Calculated properties

Formula; Space group; Theory; VB spin splitting [meV]; Spin-splitting parameter α of the valence band [eV Å]; SOC-induced conduction-band spin splitting [meV]; Conduction-band spin-splitting constant α [eV Å]
BaRbAs3; C2/m; r²SCAN+SOC; 0.00; 0.00; 0.00; 0.00